Simulation summary

surface-hydroxylated m-ZrO₂(001) (7.5 OH_br/nm²), surface Zr atom (bonded to 6 O, and to O of the adsorbate; 1.1 Å below the adsorbate-free surface's top heavy atom) beside the adsorbed product of the step O-Hf(C5H5)(NMe2)2* + H2O → O-Hf(C5H5)(NMe2)(OH)* + HNMe2 (earlier: HfCp(NMe2)3 binds at O-H and loses NMe2 as HNMe2), coverage = 0.93/nm2
functional: r2SCAN ΔSCF on r2SCAN+rVV10 geometries
remark: its lab check passed, but had no case like this; the product may have lower forms; less sure, as electrons probably drifted into a level that the hole pulls down; less sure for a transition metal in a compound
core-level Zr 3d5/2 binding-energy shift (relative to the substrate's own line): -0.21 eV
final-state (screening) part of the Zr 3d5/2 shift (relative to the substrate's own line): 0.11 eV